Relaxed structures from a DFT study of these cases:
- an O vacancy with added 2 F near the interface of Al2O3 on Ge(001)
- an O vacancy near the interface of Al2O3 on Ge(001)

They can include metastable forms and reference structures, such as a clean host or a free molecule. Learned potentials proposed many of the starting structures, and made any amorphous part.

A periodic cell (Al52F2Ge96H4O89), relaxed in r2SCAN:
243
Lattice="11.3521 0 0 0 11.3521 0 0.9681 0.4424 29.8057" pbc="T T T"
O 8.53 8.744 0.073
Ge 5.011 10.605 0.395
Ge 2.045 1.96 0.513
Ge 4.389 4.234 0.488
Ge 7.474 1.441 0.664
Ge 10.575 4.913 0.707
Ge 1.065 6.559 0.798
Ge 7.455 7.461 0.847
Ge 9.877 9.716 0.875
Ge 3.351 0.347 1.883
Ge 5.976 2.953 1.907
Ge 0.276 3.065 1.885
Ge 3.067 5.766 1.939
Ge 5.817 8.837 1.952
Ge 8.847 5.88 2.103
Ge 0.239 8.49 2.067
Ge 8.766 0.089 2.164
Ge 1.741 10.159 3.2
Ge 4.448 7.298 3.306
Ge 10.262 1.6 3.356
Ge 1.738 4.34 3.439
Ge 7.325 4.444 3.355
Ge 4.626 1.634 3.489
Ge 7.317 10.043 3.518
Ge 10.181 7.267 3.617
Ge 0.344 0.188 4.737
Ge 5.918 5.904 4.748
Ge 3.071 8.73 4.741
Ge 8.785 3.017 4.763
Ge 5.971 0.174 4.895
Ge 3.146 2.993 4.88
Ge 0.307 5.787 4.858
Ge 8.759 8.699 4.948
Ge 1.715 1.563 6.246
Ge 10.198 4.408 6.231
Ge 4.535 4.491 6.223
Ge 1.681 7.304 6.217
Ge 4.501 10.104 6.222
Ge 10.226 10.185 6.217
Ge 7.394 1.623 6.257
Ge 7.325 7.256 6.267
Ge 0.267 2.993 7.627
Ge 5.947 3.06 7.636
Ge 8.786 5.847 7.635
Ge 3.117 5.9 7.641
Ge 0.263 8.743 7.62
Ge 5.922 8.708 7.648
Ge 3.125 0.168 7.663
Ge 8.806 0.216 7.678
Ge 1.688 4.437 9.025
Ge 10.178 7.331 9.025
Ge 4.531 1.623 9.069
Ge 10.217 1.631 9.09
Ge 7.37 4.457 9.055
Ge 4.519 7.317 9.072
Ge 1.688 10.133 9.058
Ge 7.334 10.14 9.075
Ge 5.96 5.898 10.443
Ge 11.643 5.922 10.386
Ge 5.936 0.227 10.528
Ge 11.653 0.219 10.469
Ge 3.075 3.01 10.489
Ge 8.77 3.049 10.469
Ge 3.102 8.735 10.471
Ge 8.751 8.717 10.486
Ge 4.55 4.462 11.813
Ge 10.191 4.553 11.775
Ge 10.233 10.145 11.827
Ge 7.41 1.631 11.937
Ge 1.716 7.286 11.854
Ge 7.298 7.314 11.931
Ge 4.417 10.197 11.934
Ge 1.656 1.611 11.986
Ge 11.531 3.156 13.224
Ge 3.199 5.899 13.242
Ge 11.674 8.752 13.212
Ge 8.965 0.267 13.307
Ge 5.923 3.082 13.273
Ge 8.775 5.859 13.274
Ge 5.835 8.776 13.313
Ge 2.954 11.473 13.511
Ge 7.366 10.239 14.545
Ge 1.74 4.498 14.591
Ge 10.202 7.384 14.572
Ge 4.583 1.59 14.701
Ge 7.44 4.379 14.752
Ge 4.417 7.357 14.812
Ge 10.125 1.949 14.862
Ge 1.244 10.185 14.981
F 11.769 1.463 15.516
Ge 6.415 0.592 15.94
Ge 11.687 5.996 15.863
Ge 6.301 6.198 15.937
Ge 8.597 8.68 15.9
Ge 3.116 3.031 16.022
Ge 2.607 8.488 16.221
Ge 7.967 2.507 16.402
O 7.545 7.373 16.555
F 4.192 4.292 16.966
H 10.937 5.217 16.959
O 1.342 7.141 16.986
Ge 10.83 10.873 17.125
H 5.951 11.531 17.325
O 2.342 2.353 17.409
O 6.469 3.137 17.436
O 9.21 9.487 17.389
O 3.501 9.069 17.578
O 6.021 5.944 17.731
O 8.731 2.256 18.108
O 0.644 10.06 18.133
O 6.499 9.175 18.215
Al 5.524 4.362 18.373
Al 6.623 7.402 18.597
O 1.841 4.998 18.748
Al 1.001 6.572 18.684
Al 4.783 9.171 18.701
Al 1.675 3.164 18.753
Al 7.08 2.367 19.02
Al 8.416 9.333 19.029
O 11.315 3.06 19.108
O 5.806 1.244 19.252
O 10.691 6.086 19.331
O 8.166 7.56 19.394
Al 9.816 2.166 19.625
O 5.088 7.676 19.598
O 4.433 4.623 19.718
Al 11.841 9.375 19.717
O 6.746 3.956 19.768
O 1.383 7.844 19.819
O 10.095 9.042 19.899
O 4.486 10.368 19.965
O 7.752 10.601 20.074
Al 11.071 4.545 20.197
Al 6.059 11.249 20.232
O 2.484 2.998 20.31
O 8.099 1.817 20.416
Al 2.802 4.867 20.35
Al 9.743 7.323 20.368
O 10.273 0.636 20.588
O 9.717 3.67 20.845
O 1.388 10.558 20.818
Al 5.658 4.348 21.13
Al 3.153 10.431 21.147
O 1.072 5.046 21.192
O 3.135 6.403 21.208
Al 4.598 7.443 21.304
Al 8.537 11.588 21.422
O 5.719 6.047 21.645
Al 11.625 0.375 21.693
Al 8.356 3.021 21.713
Al 1.429 6.771 21.714
O 11.075 7.35 21.712
O 8.748 6.845 21.838
Al 2.751 2.338 21.921
O 3.53 8.919 22.018
O 6.303 11.465 22.012
O 3.485 0.611 22.051
O 4.567 3.267 22.067
O 6.246 8.426 22.145
O 0.984 1.834 22.343
Al 7.076 6.888 22.327
O 7.213 4.119 22.407
O 8.808 1.575 22.649
O 8.505 10.246 22.716
Al 4.947 0.544 23.094
Al 10.028 7.044 23.074
Al 6.768 9.78 23.155
O 11.262 10.836 23.189
O 1.606 6.806 23.445
O 2.596 3.193 23.526
Al 4.318 3.417 23.829
Al 3.838 8.996 23.782
O 5.117 10.307 23.874
O 7.387 6.377 23.996
Al 9.764 10.182 24.02
Al 0.91 2.65 24.075
Al 7.112 4.522 24.156
O 10.385 5.728 24.225
O 9.984 8.389 24.208
O 4.87 1.787 24.327
Al 8.888 1.775 24.363
O 4.435 7.525 24.389
O 10.316 2.845 24.456
O 7.396 2.71 24.625
O 5.311 4.721 24.562
Al 0.814 5.917 24.626
O 2.597 9.982 24.645
Al 1.052 10.868 24.587
O 7.148 9.055 24.871
O 9.04 11.497 25.042
O 1.33 1.19 25.071
O 0.907 4.233 25.152
Al 9.958 4.375 25.398
Al 7.673 7.407 25.411
Al 4.925 6.297 25.463
O 11.224 10.008 25.601
O 8.174 4.674 25.71
Al 10.745 8.192 25.956
Al 5.208 1.429 26.079
O 12.06 6.933 26.09
O 6.602 11.677 26.212
Al 6.446 9.92 26.31
Al 7.336 3.2 26.381
O 9.075 7.575 26.448
Al 3.261 10.116 26.372
O 3.745 0.546 26.463
O 6.356 6.845 26.495
O 2.787 3.072 26.653
O 3.783 5.85 26.733
Al 2.149 1.413 26.779
Al 8.417 11.62 26.782
O 8.555 2.094 26.918
O 5.691 2.928 26.858
Al 0.932 3.823 26.937
O 10.478 4.029 27.045
O 2.771 8.475 26.953
O 4.892 9.559 26.967
O 1.713 10.936 27.231
Al 2.155 6.801 27.255
O 7.942 9.904 27.355
O 11.961 2.148 27.485
Al 11.289 10.517 27.457
Al 3.465 4.326 27.628
O 10.014 11.696 27.61
O 10.754 8.842 27.676
Al 10.175 2.243 27.776
O 1.781 5.062 27.867
Al 9.019 8.614 27.979
Al 6.411 6.796 28.302
Al 3.893 8.579 28.434
H 5.523 10.574 28.847
O 6.244 5.158 28.877
O 8.015 7.423 28.925
O 2.628 1.339 28.978
O 2.554 7.304 28.959
Al 2.157 11.014 29.003
H 10.955 5.101 29.138
O 5.262 7.766 29.084
O 11.795 10.766 29.309
O 9.623 2.604 29.423
O 3.953 3.763 29.367
O 3.318 9.891 29.453
O 7.318 0.77 29.627

A periodic cell (Al52F2Ge96H4O89), relaxed in r2SCAN:
243
Lattice="11.3521 0 0 0 11.3521 0 0.9681 0.4424 29.8057" pbc="T T T"
O 8.512 8.745 0.089
Ge 4.998 10.577 0.4
Ge 2.05 1.956 0.517
Ge 4.391 4.232 0.486
Ge 7.467 1.42 0.682
Ge 10.57 4.879 0.705
Ge 1.058 6.533 0.805
Ge 7.446 7.441 0.827
Ge 9.869 9.704 0.881
Ge 3.334 0.312 1.885
Ge 5.957 2.926 1.912
Ge 0.263 3.028 1.891
Ge 3.051 5.727 1.956
Ge 5.796 8.791 1.95
Ge 8.825 5.843 2.088
Ge 0.217 8.456 2.074
Ge 8.744 0.052 2.185
Ge 1.726 10.112 3.207
Ge 4.434 7.251 3.318
Ge 10.25 1.549 3.37
Ge 1.72 4.292 3.45
Ge 7.312 4.403 3.359
Ge 4.607 1.59 3.493
Ge 7.293 9.99 3.524
Ge 10.156 7.216 3.615
Ge 3.044 8.67 4.75
Ge 0.319 0.119 4.756
Ge 8.761 2.961 4.769
Ge 5.894 5.842 4.763
Ge 5.941 0.116 4.899
Ge 3.117 2.929 4.889
Ge 0.275 5.727 4.861
Ge 8.726 8.632 4.954
Ge 10.171 4.341 6.242
Ge 4.51 4.415 6.236
Ge 1.654 7.229 6.224
Ge 4.471 10.038 6.229
Ge 10.201 10.092 6.234
Ge 1.685 1.497 6.262
Ge 7.37 1.553 6.261
Ge 7.299 7.186 6.284
Ge 11.581 2.918 7.646
Ge 11.57 8.624 7.648
Ge 8.782 0.134 7.677
Ge 5.915 2.973 7.65
Ge 3.078 5.813 7.651
Ge 8.748 5.759 7.652
Ge 5.882 8.632 7.657
Ge 3.078 11.431 7.673
Ge 4.491 1.522 9.072
Ge 10.179 1.542 9.103
Ge 1.65 4.353 9.052
Ge 7.337 4.365 9.075
Ge 4.481 7.225 9.076
Ge 10.148 7.188 9.081
Ge 1.636 10.033 9.063
Ge 7.317 10.05 9.071
Ge 3.03 2.904 10.492
Ge 8.726 2.942 10.493
Ge 11.581 5.75 10.488
Ge 5.919 5.807 10.452
Ge 3.035 8.618 10.467
Ge 8.711 8.606 10.493
Ge 5.914 11.48 10.512
Ge 11.6 11.462 10.481
Ge 4.499 4.361 11.801
Ge 10.151 10.062 11.844
Ge 7.34 1.545 11.949
Ge 10.159 4.315 11.916
Ge 1.644 7.195 11.89
Ge 7.279 7.195 11.945
Ge 4.417 10.054 11.871
Ge 1.61 1.492 11.986
Ge 3.102 5.736 13.228
Ge 11.55 8.643 13.241
Ge 5.878 3.021 13.29
Ge 8.757 5.752 13.311
Ge 5.785 8.644 13.298
Ge 8.793 11.452 13.319
Ge 11.442 2.817 13.417
Ge 3.049 11.415 13.401
Ge 1.635 4.335 14.584
Ge 7.22 10.113 14.611
Ge 4.561 1.515 14.712
Ge 4.421 7.148 14.741
Ge 10.124 7.287 14.659
Ge 7.408 4.291 14.78
Ge 1.556 9.954 14.8
Ge 9.969 1.489 15.024
Ge 11.677 5.894 15.872
Ge 6.343 0.536 16.012
Ge 2.91 2.786 15.979
Ge 6.273 6.084 15.97
Ge 8.521 8.632 15.973
Ge 2.753 8.305 16.144
F 1.533 1.469 16.269
Ge 11.502 11.307 16.338
Ge 7.959 2.432 16.351
O 7.462 7.29 16.62
O 1.423 7.087 16.817
H 10.976 5.179 17.03
O 9.097 9.54 17.327
O 3.608 9.102 17.405
H 5.831 11.571 17.406
O 6.391 3.203 17.454
O 3.072 3.196 17.635
O 5.841 5.932 17.73
O 8.755 2.323 18.018
O 11.506 10.947 18.006
O 6.474 9.213 18.17
Al 5.581 4.372 18.53
Al 6.615 7.44 18.548
Al 0.99 6.868 18.626
Al 4.771 9.213 18.668
F 2.359 0.871 18.91
Al 1.991 2.508 18.882
O 1.674 5.285 18.925
Al 7.14 2.412 19.004
O 11.585 2.922 18.975
Al 8.403 9.408 18.978
O 1.325 8.442 19.162
O 5.852 1.317 19.278
O 10.746 6.261 19.306
O 8.153 7.623 19.377
Al 11.699 9.842 19.418
Al 9.983 2.203 19.519
O 5.078 7.72 19.573
O 6.801 3.997 19.822
O 4.463 4.718 19.8
O 10.077 9.179 19.826
Al 11.393 4.611 19.929
O 4.49 10.416 19.921
O 7.749 10.677 20.047
Al 6.056 11.294 20.233
O 8.225 1.899 20.33
Al 2.77 4.953 20.295
Al 9.813 7.448 20.328
O 2.579 3.11 20.408
O 10.335 0.674 20.562
O 9.9 3.75 20.577
O 1.341 10.664 20.776
O 3.048 6.559 21.138
Al 3.108 10.519 21.062
Al 5.712 4.414 21.205
O 1.085 4.979 21.335
Al 4.584 7.529 21.284
Al 8.607 0.331 21.35
Al 8.535 3.179 21.557
Al 11.654 0.447 21.712
O 5.723 6.132 21.678
O 11.227 7.413 21.713
O 8.824 6.999 21.819
Al 1.452 6.607 21.94
O 3.483 0.667 22.045
Al 2.776 2.403 21.987
O 3.552 9.029 21.995
O 6.296 11.518 22.01
O 4.681 3.299 22.141
O 6.277 8.516 22.116
Al 7.127 6.988 22.289
O 1.013 1.897 22.391
O 7.384 4.235 22.361
O 8.892 1.712 22.558
O 8.534 10.359 22.684
Al 10.104 7.12 23.05
Al 4.943 0.602 23.085
Al 6.79 9.881 23.115
O 11.281 10.909 23.207
O 2.643 3.253 23.586
O 1.74 6.746 23.613
Al 3.867 9.08 23.755
Al 4.371 3.46 23.876
O 5.141 10.377 23.89
O 7.436 6.452 23.961
Al 9.772 10.255 23.998
Al 0.934 2.7 24.102
Al 7.18 4.596 24.115
O 10.416 5.794 24.238
O 10.031 8.46 24.191
Al 8.9 1.847 24.275
O 4.868 1.812 24.356
O 4.465 7.611 24.381
O 10.329 2.898 24.466
O 7.409 2.764 24.59
O 5.372 4.788 24.553
Al 1.064 10.92 24.599
Al 0.809 5.933 24.734
O 2.607 10.023 24.658
O 7.178 9.13 24.843
O 9.04 11.585 25.011
O 1.338 1.236 25.108
O 0.898 4.252 25.215
Al 9.975 4.412 25.415
Al 4.934 6.358 25.439
Al 7.681 7.477 25.379
O 11.231 10.067 25.618
O 8.195 4.718 25.696
Al 10.747 8.256 25.958
Al 5.194 1.462 26.095
O 12.043 6.977 26.163
O 6.599 11.731 26.215
Al 7.326 3.244 26.344
Al 6.447 9.972 26.281
O 9.077 7.634 26.425
Al 3.271 10.14 26.377
O 3.743 0.57 26.5
O 6.368 6.9 26.476
O 2.783 3.089 26.688
O 3.798 5.88 26.717
Al 2.145 1.433 26.812
O 5.671 2.988 26.836
Al 8.412 11.686 26.754
O 8.516 2.154 26.97
Al 0.939 3.839 26.991
O 2.786 8.503 26.978
O 4.907 9.593 26.976
O 10.476 4.059 27.079
Al 2.169 6.83 27.278
O 7.941 9.956 27.338
O 1.709 10.954 27.253
O 11.957 2.172 27.539
Al 11.277 10.568 27.458
Al 3.501 4.347 27.616
O 10.002 11.746 27.602
O 10.736 8.899 27.686
Al 10.156 2.28 27.795
O 1.811 5.089 27.89
Al 9.002 8.658 27.958
Al 6.405 6.821 28.28
Al 3.903 8.61 28.451
H 5.534 10.553 28.841
O 6.228 5.185 28.876
O 8.014 7.441 28.9
O 2.633 1.338 28.988
O 2.562 7.326 28.984
Al 2.147 11.017 29.016
H 10.951 5.06 29.136
O 5.269 7.786 29.091
O 11.781 10.793 29.334
O 3.964 3.758 29.376
O 9.627 2.599 29.468
O 3.315 9.905 29.488
O 7.307 0.748 29.659

A periodic cell (Al52F2Ge96H4O89), relaxed in r2SCAN:
243
Lattice="11.3521 0 0 0 11.3521 0 0.9681 0.4424 29.8057" pbc="T T T"
O 8.519 8.743 0.087
Ge 5.028 10.561 0.413
Ge 2.068 1.956 0.515
Ge 4.404 4.225 0.474
Ge 7.482 1.413 0.684
Ge 10.599 4.865 0.724
Ge 1.078 6.529 0.81
Ge 7.463 7.433 0.833
Ge 9.882 9.699 0.876
Ge 3.362 0.306 1.879
Ge 5.979 2.922 1.908
Ge 0.304 3.023 1.911
Ge 3.085 5.729 1.948
Ge 5.835 8.788 1.975
Ge 8.856 5.838 2.094
Ge 0.245 8.457 2.067
Ge 8.778 0.053 2.185
Ge 1.766 10.101 3.205
Ge 4.476 7.237 3.326
Ge 10.295 1.536 3.379
Ge 7.35 4.39 3.359
Ge 4.645 1.577 3.49
Ge 1.772 4.29 3.455
Ge 7.344 9.985 3.535
Ge 10.197 7.212 3.616
Ge 0.374 0.108 4.761
Ge 8.812 2.954 4.771
Ge 5.944 5.831 4.768
Ge 3.091 8.662 4.753
Ge 5.991 0.112 4.902
Ge 3.172 2.924 4.893
Ge 0.327 5.726 4.861
Ge 8.78 8.627 4.964
Ge 10.233 4.331 6.241
Ge 4.575 4.401 6.245
Ge 1.711 7.218 6.23
Ge 4.53 10.026 6.229
Ge 10.266 10.08 6.241
Ge 1.75 1.485 6.264
Ge 7.432 1.54 6.265
Ge 7.357 7.172 6.289
Ge 0.297 2.906 7.644
Ge 8.853 0.126 7.681
Ge 5.991 2.963 7.66
Ge 3.144 5.802 7.653
Ge 8.82 5.751 7.657
Ge 0.287 8.617 7.658
Ge 5.946 8.622 7.659
Ge 3.156 11.426 7.68
Ge 4.583 1.509 9.086
Ge 10.261 1.526 9.109
Ge 1.726 4.333 9.05
Ge 7.429 4.344 9.084
Ge 4.552 7.209 9.078
Ge 10.222 7.179 9.089
Ge 1.717 10.023 9.065
Ge 7.394 10.035 9.068
Ge 6.006 5.791 10.442
Ge 3.116 2.891 10.494
Ge 8.827 2.925 10.514
Ge 11.66 5.731 10.483
Ge 3.117 8.611 10.47
Ge 8.789 8.604 10.5
Ge 0.34 11.453 10.486
Ge 6.023 11.469 10.525
Ge 4.598 4.345 11.795
Ge 10.236 10.063 11.849
Ge 10.271 4.295 11.938
Ge 1.722 7.175 11.877
Ge 7.361 7.176 11.939
Ge 4.517 10.044 11.864
Ge 1.713 1.476 11.994
Ge 7.468 1.513 11.985
Ge 3.211 5.743 13.207
Ge 11.606 8.603 13.221
Ge 5.975 2.991 13.279
Ge 8.836 5.729 13.304
Ge 5.883 8.636 13.293
Ge 3.155 11.39 13.4
Ge 8.978 11.473 13.395
Ge 11.587 2.821 13.45
Ge 1.828 4.315 14.601
Ge 7.366 10.069 14.587
Ge 4.689 1.482 14.716
Ge 4.52 7.135 14.74
Ge 10.192 7.248 14.665
Ge 1.641 9.899 14.74
Ge 7.486 4.27 14.765
Ge 10.172 1.556 15.147
Ge 11.777 5.86 15.834
Ge 6.477 0.474 15.978
Ge 6.303 6.004 15.995
Ge 8.564 8.55 16.004
Ge 3.145 2.817 16.086
Ge 2.811 8.272 16.125
Ge 11.865 11.387 16.347
F 2.252 0.94 16.397
Ge 7.96 2.452 16.404
O 7.485 7.214 16.675
O 1.457 7.082 16.832
H 11.066 5.176 17.012
F 1.252 2.94 17.051
O 6.4 3.144 17.384
O 3.568 9.098 17.432
O 9.107 9.488 17.351
H 5.951 11.492 17.361
O 3.582 3.444 17.694
O 5.779 5.835 17.72
O 11.759 10.906 17.997
O 8.731 2.355 18.093
O 6.467 9.155 18.168
Al 5.247 4.21 18.42
Al 6.591 7.352 18.545
Al 1.777 3.413 18.649
Al 0.977 6.795 18.612
Al 4.767 9.181 18.66
O 1.794 5.23 18.846
Al 7.057 2.417 18.99
Al 8.34 9.386 18.96
O 5.783 1.282 19.213
O 11.384 3.185 19.189
O 1.291 8.333 19.26
O 10.739 6.235 19.376
O 8.131 7.601 19.395
Al 11.71 9.787 19.381
Al 9.856 2.288 19.611
O 5.057 7.7 19.577
O 6.596 3.946 19.752
O 4.375 4.821 19.837
O 10.06 9.197 19.814
O 4.441 10.406 19.898
O 7.7 10.661 20.038
Al 11.098 4.654 20.217
Al 6.012 11.293 20.208
O 2.479 3.122 20.266
Al 9.772 7.485 20.341
O 8.096 1.899 20.373
Al 2.739 5.015 20.404
O 10.252 0.73 20.573
O 1.348 10.739 20.68
O 9.677 3.802 20.812
Al 3.089 10.515 21.071
Al 5.616 4.452 21.153
O 2.996 6.627 21.178
O 1.053 5.069 21.337
Al 4.566 7.555 21.29
Al 8.533 11.666 21.355
Al 11.613 0.468 21.661
Al 8.327 3.107 21.667
O 5.669 6.152 21.697
O 11.156 7.456 21.737
O 8.773 6.999 21.828
Al 2.715 2.439 21.88
O 3.441 0.692 22.002
Al 1.404 6.724 21.958
O 3.51 9.049 22.008
O 6.245 11.524 21.986
O 4.541 3.336 22.075
O 6.225 8.528 22.119
O 0.955 1.925 22.332
Al 7.075 6.997 22.298
O 7.193 4.21 22.38
O 8.763 1.657 22.609
O 8.487 10.339 22.683
Al 4.893 0.622 23.06
Al 10.034 7.133 23.07
Al 6.744 9.887 23.123
O 11.257 10.908 23.161
O 2.561 3.277 23.517
O 1.673 6.807 23.632
Al 4.282 3.482 23.829
Al 3.834 9.096 23.765
O 5.099 10.404 23.88
O 7.389 6.454 23.966
Al 9.743 10.265 23.986
Al 0.885 2.71 24.063
Al 7.088 4.603 24.134
O 10.367 5.802 24.236
O 9.98 8.474 24.2
O 4.823 1.848 24.316
Al 8.847 1.842 24.318
O 10.275 2.906 24.444
O 4.428 7.623 24.38
O 5.286 4.796 24.546
O 7.36 2.777 24.609
O 2.572 10.036 24.648
Al 1.032 10.928 24.568
Al 12.112 5.949 24.737
O 7.125 9.133 24.845
O 9.01 11.573 25.021
O 1.303 1.248 25.063
O 0.858 4.261 25.19
Al 9.922 4.417 25.406
Al 4.886 6.37 25.442
Al 7.639 7.483 25.385
O 11.206 10.08 25.595
O 8.143 4.732 25.701
Al 10.709 8.269 25.957
Al 5.163 1.483 26.061
O 6.566 0.391 26.202
O 11.995 6.98 26.172
Al 6.409 9.985 26.285
Al 7.291 3.259 26.365
O 9.037 7.646 26.427
Al 3.232 10.152 26.372
O 3.714 0.585 26.459
O 6.328 6.902 26.475
O 2.757 3.103 26.651
O 3.759 5.89 26.72
Al 2.117 1.447 26.769
O 5.634 2.997 26.836
Al 8.38 11.686 26.764
O 8.495 2.157 26.949
Al 0.907 3.848 26.966
O 2.746 8.511 26.968
O 4.867 9.604 26.967
O 10.443 4.062 27.061
O 1.686 10.976 27.233
Al 2.134 6.836 27.279
O 7.902 9.965 27.343
Al 11.257 10.583 27.447
O 11.932 2.176 27.501
Al 3.472 4.348 27.606
O 9.976 11.753 27.596
O 10.703 8.919 27.67
Al 10.136 2.284 27.782
O 1.779 5.087 27.878
Al 8.974 8.671 27.963
Al 6.39 6.826 28.281
Al 3.877 8.616 28.437
O 6.242 5.184 28.865
O 7.996 7.452 28.906
H 5.556 10.515 28.866
O 2.613 1.361 28.98
O 2.544 7.33 28.977
Al 2.132 11.04 29
O 5.241 7.787 29.076
H 10.977 5.037 29.16
O 11.769 10.798 29.315
O 3.961 3.767 29.361
O 9.62 2.604 29.453
O 3.296 9.923 29.462
O 7.331 0.733 29.655
